First-principles data

With PBEsol, we obtain for HfNbSi (Ima2) a bulk modulus of 174 GPa.
Calculations on tetragonal ditantalum silicide (Ta2Si) (No. 140) with PET-OMAD-S (machine-learned potential) yield a bulk modulus of 192 GPa.
Calculations on trigonal ordered Ba0.5Sr0.5CuAs (No. 164) with MACE-MPA-0 (machine-learned potential) yield a bulk modulus of 50 GPa.
Calculations on orthorhombic intermetallic Zr3VCo2 (No. 42) with MACE-MPA-0 (machine-learned potential) yield a bulk modulus of 115 GPa.
Calculations on orthorhombic Al2 S2 Se1 (No. 44) with PET-OMAD-S+D3(BJ) (machine-learned potential) yield a bulk modulus of 40 GPa.
Calculations on rhombohedral intermetallic BaLa2Pt (No. 160) with MACE-MPA-0 (machine-learned potential) yield a bulk modulus of 20 GPa.
Calculations on monoclinic Ba1 Cl2 Hg1 O2 Sn1 (No. 8) with PBEsol yield a bulk modulus of 33 GPa.
With PBEsol, we obtain for YCo2P2 (I4/mmm) a bulk modulus of 166 GPa.
Calculations on hexagonal intermetallic TaMoRu3Ag3 (No. 187) with PBEsol yield a bulk modulus of 238 GPa.
Calculations on orthorhombic Hf2TaIrO8 (hafnium tantalum iridium oxide) (No. 35) with PBEsol yield a bulk modulus of 247 GPa.
As measured, NiAl (Pm-3m) has a bulk modulus of 166 GPa. With PBEsol, we obtain for monoclinic nickel monoaluminide (NiAl) (No. 12) a bulk modulus of 164 GPa.
Calculations on orthorhombic calcium magnesium silicide (CaMgSi) (No. 62) with PET-OMAD-S (machine-learned potential) yield a bulk modulus of 50 GPa.